DFT results

| crystal | space group | theory | heat of formation [eV/atom] |
|---|---|---|---|
| MgNb₂N₃ | No. 193 | PBEsol | -1.34 |